With ωB97X-D3(BJ), we obtain for the gas-phase oxidative addition Rh(Me-amd)(CO)2 + Cl2 → Rh(Me-amd)Cl2(CO)2 (Me-amd: N,N'-dimethylacetamidinate) (remark: a species has a lower, rearranged form; the path may end in a higher isomer of the product) a distance between the formerly bonded Cl atoms in the product of 4.67 angstrom, a Mayer bond order between the formerly bonded Cl atoms in the product of 0.08, a bond length of the shorter of the newly formed Rh-Cl bonds in the product of 2.32 angstrom, a product-state Mayer bond order of the shorter Rh-Cl bond formed of 1.06, a product-state d(Rh–Cl) for the longer new bond of 2.34 angstrom and a product-state Mayer bond order of the longer Rh-Cl bond formed of 0.96.

With ωB97X-D3(BJ), we obtain for the reactant complex of the gas-phase oxidative addition WCp2 + Cl2 → WCp2Cl2 (on the triplet surface) a length of the Cl-Cl bond cleaved in the reaction of 1.98 angstrom, a Mayer BO for the Cl-Cl bond that undergoes cleavage of 1.10, a W···Cl separation for the shorter bond made in the reaction of 4.06 angstrom, a Mayer bond order of the shorter W-Cl bond formed in the reaction of 0.00, an internuclear distance R(W–Cl) for the longer bond formed on going from reactants to products of 4.53 angstrom and a Mayer bond order of the longer W-Cl bond formed in the reaction of 0.00.